{"compound": "(100) GaCo4Mn3 surface", "space_group": "I4/mmm", "system": "7.9 Å thick film", "method": "HSE06", "calculated bandgap [eV]": 0.0}
{"compound": "SnAgScS4", "space_group": "Imma", "method": "TPSSh", "calculated bandgap [eV]": 0.8}
{"compound": "(11-20) layered hexagonal MoMgN2 surface", "system": "7.2 Å thick film", "method": "PBEsol", "calculated bandgap [eV]": 0.0}
{"compound": "Sr3BaSi6", "space_group": "Amm2", "method": "HSE06", "calculated bandgap [eV]": 0.0}
{"compound": "SnZnCa", "system": "(001)-oriented film, approximately 8 Å thick, indexed in the unit cell of the ordered structure", "method": "HISS+SOC", "calculated bandgap [eV]": 0.0}
{"compound": "Fe2Co5Ge", "space_group": "Pbam", "method": "HSE06", "calculated bandgap [eV]": 0.0}
{"compound": "(101) Cu4Ni2Y surface", "space_group": "I4/mmm", "system": "7.6 Å thick film", "method": "PBEsol", "calculated bandgap [eV]": 0.0}
{"compound": "Pt8Fe2Mn", "space_group": "C2/m", "method": "HSE06", "calculated bandgap [eV]": 0.0}